First-principles data

Q: What does r2SCAN+rVV10 give for Sb2SiTe5 (No. 10)?
A: The D_calc is 5.67 g/cm3, the energy above the lowest-energy combination of other phases is 47 meV/atom and the cohesive energy is 2.94 eV atom⁻¹.

Q: What does r2SCAN+rVV10 give for RhTaMoO7 (No. 14)?
A: The D_calc is 7.30 g/cm3, the energy above the lowest-energy combination of other phases is 14 meV/atom and the cohesive energy is 6.18 eV atom⁻¹.

Task: estimate the DFT-r2SCAN result for Ca2Y2O5 (No. 2).
Answer: D_calc 4.07 g/cm3 and cohesive energy 6.42 eV atom⁻¹

Task: estimate the DFT-r2SCAN result for La3ScGe3 (No. 15).
Answer: D_calc 5.83 g/cm3, energy above the lowest-energy combination of other phases 61 meV/atom, cohesive energy 4.83 eV atom⁻¹ and N(EF) 0.08 per eV per atom

Task: estimate the r2SCAN+rVV10 result for Pt2Ga2Te5 (P-3m1) (no spin).
Answer: D_calc 8.03 g/cm3, cohesive energy 3.83 eV atom⁻¹ and N(EF) 0.139 per eV per atom

Q: What does r2SCAN+rVV10 give for YC3N5 (P21/m)?
A: The D_calc is 2.49 g/cm3, the energy above the lowest-energy combination of other phases is 88 meV/atom, the cohesive energy is 6.24 eV atom⁻¹ and the N(EF) is 0.00 per eV per atom.

Task: estimate the r2SCAN+U result for CdFe2Mo2O10 (P21/c).
Answer: D_calc 4.93 g/cm3 and energy above the lowest-energy combination of other phases 61 meV/atom

Q: What does DFT-r2SCAN give for MnNi2 (No. 71)?
A: The D_calc is 8.38 g/cm3, the cohesive energy is 4.31 eV atom⁻¹ and the N(EF) is 0.896 per eV per atom.

Q: What does DFT-r2SCAN give for Mn5P2Te2 (No. 164)?
A: The D_calc is 5.55 g/cm3, the energy above the lowest-energy combination of other phases is 37 meV/atom and the cohesive energy is 3.59 eV atom⁻¹.

When Fe2O3 (hexagonal, R-3c) is measured, the density is 5.25 g/cm³ (298 K).
Q: What does r2SCAN+U give for Fe2O3 (No. 163)?
A: The D_calc is 4.96 g/cm3 and the energy above the lowest-energy combination of other phases is 94 meV/atom.

Q: What does DFT-r2SCAN give for Nd4CuMn3P3O4Te (No. 129)?
A: The D_calc is 6.25 g/cm3 and the energy above the lowest-energy combination of other phases is 29 meV/atom.

Q: What does r2SCAN+U give for Cu5O4 (No. 65)?
A: The D_calc is 6.27 g/cm3 and the energy above the lowest-energy combination of other phases is 56 meV/atom.